First-principles data

1. TiGe2O6 (P-31m): DFT-LDA elastic constant C33 334.0 GPa, elastic constant C44 179.8 GPa, Poisson's ratio (Hill average) 0.259, longitudinal speed of sound in a polycrystal 8.837 km/s, transverse speed of sound in a polycrystal 5.043 km/s, elastic Debye temperature 787.6 K
2. W3Ru5 (P-6m2): DFT (PBEsol) elastic constant C33 612.9 GPa, elastic constant C44 136.5 GPa, Poisson's ratio (Hill average) 0.311, longitudinal speed of sound in a polycrystal 5.804 km/s, transverse speed of sound in a polycrystal 3.042 km/s, elastic Debye temperature 417.9 K
3. wurtzite CdSe, pressurized to 2 GPa: DFT (PBEsol) elastic constant C33 90.78 GPa, elastic constant C44 11.34 GPa, Poisson's ratio (Hill average) 0.400, longitudinal speed of sound in a polycrystal 3.679 km/s, transverse speed of sound in a polycrystal 1.503 km/s, elastic Debye temperature 168.3 K; vs observed: CdSe (P63mc) at ambient pressure: C33 = 84.51 GPa (single crystal, 298 K), Poisson's ratio = 0.37, longitudinal speed of sound = 3.63 km/s, transverse speed of sound = 1.59 km/s, Debye temperature = 181 K; CdSe (hexagonal, P63mc) at ambient pressure: C44 = 13.4 GPa (single crystal, 298 K)
4. LaYCN2O2 (P3m1): HISS+SOC elastic constant C33 222.3 GPa, elastic constant C44 16.13 GPa, Poisson's ratio (Hill average) 0.381, longitudinal speed of sound in a polycrystal 5.873 km/s, transverse speed of sound in a polycrystal 2.573 km/s, elastic Debye temperature 349.6 K
5. Y4AgCd (P4/mmm): DFT (PBEsol) elastic constant C33 66.13 GPa, elastic constant C44 34.64 GPa, Drude plasma energy (mean over directions) 2.868 eV, Drude plasma energy (in the basal plane) 3.342 eV, Drude plasma energy (along c) 1.524 eV, resistivity times mean free path, ρλ (mean over directions) 15.26 10⁻¹⁶ Ω m²
6. TaMo2W3 (P4/mmm): HSE06 hybrid DFT elastic constant C33 500.4 GPa, elastic constant C44 116.4 GPa, Poisson's ratio (Hill average) 0.307, longitudinal speed of sound in a polycrystal 5.424 km/s, transverse speed of sound in a polycrystal 2.861 km/s, elastic Debye temperature 378.1 K
7. RuRh4Al5 (P4/m): DFT (PBEsol) elastic constant C33 374.7 GPa, elastic constant C44 123.3 GPa, Poisson's ratio (Hill average) 0.259, longitudinal speed of sound in a polycrystal 6.803 km/s, transverse speed of sound in a polycrystal 3.880 km/s, elastic Debye temperature 544.6 K
8. AuCd (R-3m): r2SCAN meta-GGA elastic constant C33 170.1 GPa, elastic constant C44 24.88 GPa, Poisson's ratio (Hill average) 0.433, longitudinal speed of sound in a polycrystal 2.954 km/s, transverse speed of sound in a polycrystal 1.013 km/s, elastic Debye temperature 128.7 K
9. TiCu2Al (P63/mmc): DFT (PBEsol) elastic constant C33 280.8 GPa, elastic constant C44 69.82 GPa, Poisson's ratio (Hill average) 0.268, longitudinal speed of sound in a polycrystal 6.388 km/s, transverse speed of sound in a polycrystal 3.598 km/s, elastic Debye temperature 498.1 K
10. Ag2PbSnCl6 (R3): DFT (PBEsol) elastic constant C33 28.04 GPa, elastic constant C44 5.35 GPa, Poisson's ratio (Hill average) 0.436, longitudinal speed of sound in a polycrystal 2.702 km/s, transverse speed of sound in a polycrystal 0.909 km/s, elastic Debye temperature 103.1 K
11. Na2Li2SrP2 (R-3m): DFT (PBEsol) elastic constant C33 57.91 GPa, elastic constant C44 27.49 GPa, Poisson's ratio (Hill average) 0.186, longitudinal speed of sound in a polycrystal 5.614 km/s, transverse speed of sound in a polycrystal 3.487 km/s, elastic Debye temperature 418.4 K
12. Sr4Cd4SiGe3 (I4mm): DFT (PBEsol) elastic constant C33 79.67 GPa, elastic constant C44 29.28 GPa, Poisson's ratio (Hill average) 0.239, longitudinal speed of sound in a polycrystal 3.891 km/s, transverse speed of sound in a polycrystal 2.277 km/s, elastic Debye temperature 256.1 K
13. Zr4In2CO (P-3m1): DFT (PBEsol) elastic constant C33 221.8 GPa, elastic constant C44 79.10 GPa, Poisson's ratio (Hill average) 0.275, longitudinal speed of sound in a polycrystal 5.545 km/s, transverse speed of sound in a polycrystal 3.089 km/s, elastic Debye temperature 395.0 K
14. TiWIr6 (P4/mmm): DFT (PBEsol) elastic constant C33 597.7 GPa, elastic constant C44 287.0 GPa, Poisson's ratio (Hill average) 0.228, longitudinal speed of sound in a polycrystal 5.756 km/s, transverse speed of sound in a polycrystal 3.418 km/s, elastic Debye temperature 465.4 K
15. Ti4VPd3 (P4/mmm): DFT (PBEsol) elastic constant C33 187.3 GPa, elastic constant C44 84.51 GPa, Poisson's ratio (Hill average) 0.385, longitudinal speed of sound in a polycrystal 5.344 km/s, transverse speed of sound in a polycrystal 2.313 km/s, elastic Debye temperature 315.6 K
16. InAlPAs (P-4m2): r2SCAN meta-GGA elastic constant C33 106.5 GPa, elastic constant C44 50.19 GPa, Poisson's ratio (Hill average) 0.273, Vickers hardness (empirical estimate) 5.881 GPa, longitudinal speed of sound in a polycrystal 5.419 km/s, transverse speed of sound in a polycrystal 3.027 km/s